First-principles data

| Compound | Symmetry | Theory | States at the Fermi level [per eV per atom] |
|---|---|---|---|
| monoclinic Cs2HgZn3F12 | C2/m | DFT-r2SCAN | 0.22 |
| FeCo7 | Immm | DFT-r2SCAN | 0.83 |
| tetragonal Y5Co2Ge | I4/mcm | DFT-r2SCAN | 0.59 |
| cubic Rb3Cd4F12 | Im-3m | DFT-r2SCAN | 0.31 |